DFT results

We ran r²SCAN on the (11-25) surface of HfW7N12 in P-31m and found that its γ$_{surf}$ is 2.17 J/m^2.
When the (130) surface of Mg3SeS2 in Immm is calculated with r²SCAN+rVV10, the γ$_{surf}$ is 0.58 J/m^2.
When Os$_2$P$_2$Th(113) in Pnma is calculated with r²SCAN, the γ$_{surf}$ is 1.66 J/m^2.
When the (211) surface of Mn6B5C in Amm2 is calculated with r²SCAN, the γ$_{surf}$ is 2.47 J/m^2.
We ran r²SCAN+rVV10 on Cd$_6$STe$_5$(21$\bar{3}$0) in P31m and found that its γ$_{surf}$ is 0.36 J/m^2.
We ran GGA-PBEsol on N$_{18}$Ta$_{35}$W(11$\bar{1}$) in Cm and found that its γ$_{surf}$ is 3.11 J/m^2.
We ran r²SCAN on the (114) surface of Ac3Cu4Ge4 in Immm and found that its γ$_{surf}$ is 0.98 J/m^2.
When AlFe$_2$Os$_2$SbTi$_2$(110) in P$\bar{4}$m2 (spin polarisation off) is calculated with r²SCAN (remark: may be polar), the γ$_{surf}$ is 2.92 J/m^2.
When Cd$_4$NiTi$_4$(301) in I4/mmm is calculated with r²SCAN, the γ$_{surf}$ is 1.11 J/m^2.
We ran r²SCAN+rVV10 on HfSc$_2$Te$_2$(001) in I4/mmm and found that its γ$_{surf}$ is 0.19 J/m^2.
We ran r²SCAN+rVV10 on the (102) surface of AgCd2GaTe4 in I-42m and found that its γ$_{surf}$ is 0.40 J/m^2.
When CdLu$_5$O$_{18}$Sc$_5$Si(001) in P1 is calculated with r²SCAN (remark: may be polar), the γ$_{surf}$ is 1.16 J/m^2.
When zinc titanium nitride(100) in Pm is calculated with r²SCAN+rVV10 (remark: may be polar), the γ$_{surf}$ is 1.89 J/m^2.
When AsBiCu$_2$S$_4$(103) in Pmn2$_1$ is calculated with r²SCAN+D4, the γ$_{surf}$ is 0.42 J/m^2.
When NiPd$_3$Si$_4$(001) in P2$_1$/m (spin polarisation off) is calculated with r²SCAN, the γ$_{surf}$ is 1.43 J/m^2.
We ran r²SCAN on the (113) surface of SmRu2Si2 in P4/nmm and found that its γ$_{surf}$ is 1.80 J/m^2.
We ran r²SCAN on hafnium oxide(102) in P4$_2$/nmc and found that its γ$_{surf}$ is 1.48 J/m^2.
When γ-tellurium dioxide(310) in P2$_1$2$_1$2$_1$ is calculated with r²SCAN, the γ$_{surf}$ is 0.41 J/m^2.
When B$_2$N$_2$SnZr$_4$(001) in Pmmn is calculated with r²SCAN, the γ$_{surf}$ is 0.28 J/m^2.
When Cu$_2$K$_4$STe$_2$(211) in Pbcn is calculated with r²SCAN (remark: perhaps lowered by a distortion), the γ$_{surf}$ is 0.24 J/m^2.
When Ba$_2$BiO$_6$V(221) in Cmc2$_1$ is calculated with r²SCAN, the γ$_{surf}$ is 0.53 J/m^2.
We ran r²SCAN on the (150) surface of YRuSi2 in Cmcm and found that its γ$_{surf}$ is 1.46 J/m^2.
We ran r²SCAN+rVV10 on BeHN$_2$ORe(001) in Pm and found that its γ$_{surf}$ is 0.72 J/m^2.
We ran r²SCAN on C$_4$Hf$_2$TiW(111) in P2/m and found that its γ$_{surf}$ is 1.60 J/m^2.